Calculations on an O atom (neighbours Zn at 1.98 Å (which has 5 O), In at 2.01 Å (4 O), In at 2.04 Å (4 O); 3.12 Å from the defect) at an O vacancy holding one H (charge +1; as H on metal; the missing O was bonded to 2 In and 1 Ga; nearest metals Ga at 1.8 Å, In at 2.5 Å, In at 2.5 Å, Zn at 3.2 Å and In at 3.6 Å) in amorphous indium gallium zinc oxide with an atomic ratio of In:Ga:Zn = 5:1:6 with r²SCAN (remark: not checked against measurements; a learned potential made the glass; without the cell's charged background, about 0.2 eV higher per unit of positive charge; with the core hole its sign may differ) yield an initial-state chemical shift of the O 1s binding energy from its mean in the defect-free film of 0.73 eV and an initial-state ΔBE(O 1s) vs. the same atom without the defect of 0.34 eV.
With r2SCAN+rVV10, we obtain for the reaction Hf-O + H2 → Hf-H + H-O of one molecule with one Hf-O bond in Hf2Si2O5N2 glass (at one 2.11 Å bond picked for a low product, with the attacked Hf bonded to 4 O and 2 N, and the leaving O to 3 Hf at angles of 91° and 122° to the bond, with the molecule beside it, before it reacts) (remark: a learned potential made the glass) a QTAIM charge of the attacked Hf center of 2.51 e, a net Bader charge on the departing O of -1.32 e, a QTAIM charge of the molecule's attacking H atom of -0.08 e and an atoms-in-molecules (AIM) net charge of the transferred hydrogen of 0.06 e.
Calculations on Ru at an interstitial site in ordered Mg0.25Zn0.75Se [P-43m] (ordered alloy) with HSE06 (remark: a lower state may be missing; less sure for a partly filled d or f shell; the host's gap may be too narrow; this method missed its lab check) yield a (2+/+) double donor level above the valence band of 1.06 eV, a (2+/+) double donor level below the conduction band of 1.58 eV, a (+/0) donor level above the valence band of 1.78 eV and a (+/0) donor level below the conduction band of 0.86 eV.
Calculations on *SiH2I2 → *SiH2I + *I on the Si/Ti-terminated Ti5Si3(0001) facet with optB88-vdW//rev-vdW-DF2 (remark: the same calculation in rev-vdW-DF2 missed its lab check; the program warned about an electronic state; it probably has a faster way to split) yield a transition-state energy referenced to the vapour-phase reactant of -2.82 eV.
Calculations on O replacing As neighboring Sn replacing Ga in gallium(III) arsenide (GaAs) (charge +1, spin 1/2, about C3v symmetry, nucleus: As with 3 Ga at 2.46 to 2.47 Å and 1 Sn at 2.61 Å, 2.61 Å from the atom with the most spin, mean of 3 alike) with r2SCAN on HSE06 geometries (remark: this charge is never the stable one) yield an eQV_zz/h at the ⁷⁵As nucleus of 63.3 MHz and a spin density integrated over the atom's Voronoi cell of 0.082 electrons.
Calculations on SiClI2_ads → SiClI_ads + I_ads on silicon-terminated Mo5Si3(110) with r2SCAN+rVV10//rev-vdW-DF2 (remark: the same calculation in rev-vdW-DF2 missed its lab check; further bonds break past the saddle) yield a transition-state energy relative to the adsorbed reactant of 0.19 eV.
Calculations on Mo(CH2CHCHCH2)3* → Mo(CH2CHCHCH2)2(CH2CHCHCH)* + H* on Mo(110) with 11.4 × 10¹⁴ H atoms/cm² present beforehand (supercell area of 1.75 nm²) with r2SCAN+rVV10//rev-vdW-DF2 (remark: the same calculation in rev-vdW-DF2 missed its lab check on clean surfaces' barriers; the barrier may be far too high, as the path may not begin at the reactant's lowest pose; the clean surface was searched harder than the layer) yield a transition-state energy relative to that on the clean surface, both referenced to the gas phase of 4.65 eV.
Calculations on an O atom (of a hydroxyl; neighbours Ga at 1.88 Å (which has 5 O), In at 2.16 Å (6 O), In at 2.63 Å (6 O); H at 0.991 Å; 0.99 Å from the defect) at interstitial H (charge -1; as a hydroxyl; nearest metals Ga at 2.3 Å, Ga at 2.4 Å, In at 2.8 Å, In at 3.0 Å and In at 3.1 Å) in amorphous In-Ga-O with In:Ga = 3:1 with HSE06 ΔSCF on r2SCAN geometries (remark: a learned potential made the glass; it may ionize in a larger cell; metals trap two of the electrons, and in HSE06 such forms are almost never as stable as charge +1; without the cell's charged background, about 0.2 eV higher per unit of positive charge) yield an EB(O 1s) − ⟨EB(O 1s, defect-free film)⟩ of 0.99 eV.
With HSE06 ΔSCF on r2SCAN+rVV10 geometries, we obtain for a Zn atom (in HOZn; bonded to O, and to 2 O of the surface) of the adsorbed product of the step O-ZnEt* + H2O → O-Zn(OH)* + C2H6 (earlier: ZnEt2 binds at O-H and loses Et as C2H6) on hydroxylated bixbyite In2O3(111) surface with 3.4 bridging OH groups per nm² (adsorbate coverage of 0.56 per nm²) (remark: its lab check passed, but had no case like this; its calibration, in a metal, may not carry over; the product may have lower forms) a Zn 2p3/2 core-level binding energy (CLBE, from the surface's pre-adsorption vacuum level, aligned to one measured peak) of 1026.84 eV.
Calculations on substitutional Mn in cubic diamond (carbon) (spin state with total moment 2 μB for defect charge +1 and 1 μB for defect charge 0) with r²SCAN (remark: such values missed their lab check) yield a relaxation energy in charge state +1, from the equilibrium geometry of charge state 0 of 0.06 eV, a Huang–Rhys factor S for relaxation in charge state +1 from the geometry of charge state 0 of 0.51, an effective phonon energy ħΩ in charge state +1, along the +1/0 configuration coordinate of 109 meV, a relaxation energy in charge state 0, from the equilibrium geometry of charge state +1 of 0.06 eV, a Huang–Rhys factor S for relaxation in charge state 0 from the geometry of charge state +1 of 0.51 and an effective phonon energy ħΩ in charge state 0, along the +1/0 configuration coordinate of 111 meV.
With LAK on r2SCAN geometries, we obtain for an O atom (bonded to 2 Ga and 1 Zn at 1.81 to 1.98 Å) in amorphous Ga-Zn-O with Ga:Zn = 2:1 (pristine, quenched model 7) (remark: such values missed their lab check; a learned potential made the glass) a ¹⁷O C_Q of 5.05 MHz.
With RPBE on r2SCAN geometries, we obtain for Fe on Al's site in TiAlN2 [I41/amd] (an ordered alloy) (remark: not checked against measurements) a solution energy of Fe relative to bulk Fe and bulk Al of 1.85 eV.